Calculated properties

orthorhombic Y<sub>2</sub>CoNiSi<sub>4</sub> (yttrium cobalt nickel silicide) [Amm2, no. 38] / r²SCAN / mean Bader basin volume V<sub>Bader</sub> of Y: 14.6 Å³ / mean Bader basin volume V<sub>Bader</sub> of Co: 15.0 Å³ / mean Bader basin volume V<sub>Bader</sub> of Ni: 15.1 Å³ / mean Bader basin volume V<sub>Bader</sub> of Si: 17.4 Å³
Zr2Co2Ir2ZnAl [P-4m2] / r²SCAN / mean Bader basin volume V<sub>Bader</sub> of Zr: 12.1 Å³ / mean Bader basin volume V<sub>Bader</sub> of Co: 14.2 Å³ / mean Bader basin volume V<sub>Bader</sub> of Ir: 24.2 Å³ / mean Bader basin volume V<sub>Bader</sub> of Zn: 12.2 Å³ / mean Bader basin volume V<sub>Bader</sub> of Al: 6.8 Å³
orthorhombic PdAg<sub>3</sub> intermetallic [Pmmn, no. 59] / r²SCAN / mean Bader basin volume V<sub>Bader</sub> of Pd: 17.3 Å³ / mean Bader basin volume V<sub>Bader</sub> of Ag: 16.4 Å³
orthorhombic Hf<sub>3</sub>ZnN (hafnium zinc nitride) [Cmcm, no. 63] / r²SCAN / mean Bader basin volume V<sub>Bader</sub> of Hf: 15.9 Å³ / mean Bader basin volume V<sub>Bader</sub> of Zn: 21.8 Å³ / mean Bader basin volume V<sub>Bader</sub> of N: 11.9 Å³
monoclinic C<sub>13</sub>H<sub>15</sub>NO<sub>3</sub> [Cc, no. 9] / r2SCAN+rVV10 / mean Bader basin volume V<sub>Bader</sub> of C: 9.1 Å³ / mean Bader basin volume V<sub>Bader</sub> of H: 6.4 Å³ / mean Bader basin volume V<sub>Bader</sub> of O: 17.3 Å³ / mean Bader basin volume V<sub>Bader</sub> of N: 10.9 Å³
monoclinic YAu<sub>3</sub>Ga<sub>2</sub> intermetallic [C2/m, no. 12] / r²SCAN / mean Bader basin volume V<sub>Bader</sub> of Y: 15.2 Å³ / mean Bader basin volume V<sub>Bader</sub> of Au: 22.5 Å³ / mean Bader basin volume V<sub>Bader</sub> of Ga: 15.4 Å³
monoclinic Ag<sub>2</sub>ZrTe<sub>3</sub> (silver zirconium telluride) [P2<sub>1</sub>/m, no. 11] / r2SCAN+rVV10 / mean Bader basin volume V<sub>Bader</sub> of Ag: 20.8 Å³ / mean Bader basin volume V<sub>Bader</sub> of Zr: 15.4 Å³ / mean Bader basin volume V<sub>Bader</sub> of Te: 38.2 Å³
hexagonal LaAl<sub>2</sub> intermetallic [P6<sub>3</sub>/mmc, no. 194] / r²SCAN / mean Bader basin volume V<sub>Bader</sub> of La: 23.6 Å³ / mean Bader basin volume V<sub>Bader</sub> of Al: 22.0 Å³
tetragonal Y<sub>2</sub>Ir<sub>5</sub>GeB<sub>2</sub> [P4/mbm, no. 127] / r²SCAN / mean Bader basin volume V<sub>Bader</sub> of Y: 12.2 Å³ / mean Bader basin volume V<sub>Bader</sub> of Ir: 18.2 Å³ / mean Bader basin volume V<sub>Bader</sub> of Ge: 13.7 Å³ / mean Bader basin volume V<sub>Bader</sub> of B: 7.3 Å³
rhombohedral PtAuZn<sub>6</sub> intermetallic [R-3m, no. 166] / r²SCAN / mean Bader basin volume V<sub>Bader</sub> of Pt: 20.9 Å³ / mean Bader basin volume V<sub>Bader</sub> of Au: 21.1 Å³ / mean Bader basin volume V<sub>Bader</sub> of Zn: 12.3 Å³
NaCl3 [Pm-3n] / r²SCAN / mean Bader basin volume V<sub>Bader</sub> of Na: 9.2 Å³ / mean Bader basin volume V<sub>Bader</sub> of Cl: 24.1 Å³
monoclinic Tl<sub>3</sub>YBi<sub>2</sub>Te<sub>6</sub> (thallium yttrium bismuth telluride) [C2/m, no. 12] / r2SCAN+rVV10 / mean Bader basin volume V<sub>Bader</sub> of Tl: 31.8 Å³ / mean Bader basin volume V<sub>Bader</sub> of Y: 16.9 Å³ / mean Bader basin volume V<sub>Bader</sub> of Bi: 26.7 Å³ / mean Bader basin volume V<sub>Bader</sub> of Te: 41.7 Å³
Na6IrO6 [R-3] / r²SCAN / mean Bader basin volume V<sub>Bader</sub> of Na: 8.8 Å³ / mean Bader basin volume V<sub>Bader</sub> of Ir: 11.0 Å³ / mean Bader basin volume V<sub>Bader</sub> of O: 16.7 Å³
hexagonal Y<sub>6</sub>MnSb<sub>2</sub> (yttrium manganese antimonide) [P-62m, no. 189] / r2SCAN+rVV10 / mean Bader basin volume V<sub>Bader</sub> of Y: 20.7 Å³ / mean Bader basin volume V<sub>Bader</sub> of Mn: 40.1 Å³ / mean Bader basin volume V<sub>Bader</sub> of Sb: 43.3 Å³
trigonal PdF<sub>2</sub> (palladium fluoride) [P3<sub>1</sub>21, no. 152] / r²SCAN / mean Bader basin volume V<sub>Bader</sub> of Pd: 19.7 Å³ / mean Bader basin volume V<sub>Bader</sub> of F: 12.8 Å³
trigonal Ca<sub>3</sub>C<sub>3</sub>Se [P3m1, no. 156] / r²SCAN / mean Bader basin volume V<sub>Bader</sub> of Ca: 14.7 Å³ / mean Bader basin volume V<sub>Bader</sub> of C: 20.0 Å³ / mean Bader basin volume V<sub>Bader</sub> of Se: 41.0 Å³